DFT results

Q: What does LDA give for TiMnGa2 [No. 65] (under biaxial strain of +1.5% in the (001) plane)?
A: The calculated E_gap is 0.00 eV.

Q: What does PBE give for CuPt-ordered In0.5Ga0.5Sb (pressure: 8 GPa)?
A: The calculated E_gap is 0.00 eV.
Experiment gives In0.5Ga0.5Sb (alloy, F-43m) at ambient pressure a band gap of 0.43 eV.

Q: What does PBE+D3(BJ) give for CuAgBrI [R3m]?
A: The calculated E_gap is 1.04 eV.

Q: What does PBE0@PBE give for SnGe3O8 [Cmmm] (-3% uniaxial strain along [001])?
A: The calculated E_gap is 3.63 eV.

Q: What does optB88-vdW give for ordered CuIn0.25Ga0.75O2 [No. 164] (under biaxial strain of -1% in the (10-10) plane)?
A: The calculated E_gap is 0.73 eV.

Q: What does r2SCAN give for Mn2NiAuSb2 [R3m]?
A: The calculated E_gap is 0.00 eV.

Q: What does HSE06@PBE give for Sr2MgWO6 [No. 87]?
A: The calculated E_gap is 4.85 eV.
When Sr2MgWO6 (I4/m) is measured, the optical gap is 3.6 eV (onset of absorption, approximate).

Task: estimate the HSE06+D3(BJ) result for wurtzite-derived BeSiN2.
Answer: calculated E_gap 6.49 eV

Q: What does HSE06 give for Cd2PbGeO6 [R3]?
A: The calculated E_gap is 1.33 eV.

Q: What does HSE06@PBE give for Zn8S7Se [P3m1] (at 10 GPa)?
A: The calculated E_gap is 3.21 eV.

Q: What does PBE give for Ag2Cu3NiSn2 [No. 6] (under biaxial strain of -2.4% in the (001) plane)?
A: The calculated E_gap is 0.00 eV.

Q: What does GLLB-SC give for a 2D sheet of ordered Hf0.5Zr0.5Se2 (uniaxially strained in-plane by -1.2%, normal to a shortest lattice vector)?
A: The calculated E_gap is 0.92 eV.